{"compound": "Ru (0001), bare", "system": "inhibitor layer of pentanenitrile (bound by BuCN → C5H8N* + ½ H2), surface cell area 1.57 nm²", "method": "RPBE//r2SCAN+rVV10", "remark": "r2SCAN+rVV10 missed its lab check on layers' densities and losses", "saturation density of molecules, until sites are exhausted or further molecules bind over 1.4 eV more weakly than the first [molecules per nm²]": 2.5}
{"compound": "amorphous SiO2 with 4.1 OH per nm²", "system": "inhibitor layer of pyrrole (bound by pyrrole + OH* → C4H4N* + H2O), 1.45 nm² cell", "method": "HSE06-D3(BJ)//r2SCAN+rVV10", "remark": "r2SCAN+rVV10 missed its lab check on layers' densities and losses; one patch of a glass that a learned potential made; the full layer is unfavourable at 200 °C and 100 Pa; the slab has a lower form; this layer may not form", "saturation density of molecules, until sites are exhausted or further molecules bind over 0.6 eV more weakly than the first [molecules per nm²]": 2.8}
{"compound": "amorphous Si3N4 with 4.3 NH2 and 4.3 NH per nm²", "system": "inhibitor layer of 1,2,4-triazole (bound by triazole + NH2* → C2H2N3* + NH3), 1.16 nm² cell", "method": "HSE06-D3(BJ)//r2SCAN+rVV10", "remark": "r2SCAN+rVV10 missed its lab check on layers' densities and losses; one patch of a glass that a learned potential made; the slab has a lower form; this layer may not form", "saturation density of molecules, until sites are exhausted or further molecules bind over 0.6 eV more weakly than the first [molecules per nm²]": 3.4}
{"compound": "Cu (111), bare", "system": "inhibitor layer of tris(dimethylamino)(methyl)silane (bound by SiMe(NMe2)3 → SiC7H20N3* + ½ H2), surface cell area 1.48 nm²", "method": "r2SCAN+rVV10", "remark": "this method missed its lab check on layers' densities and losses; the full layer is unfavourable at 200 °C and 100 Pa; this layer may not form", "saturation density of molecules, until sites are exhausted or further molecules bind over 0.5 eV more weakly than the first [molecules per nm²]": 2.0}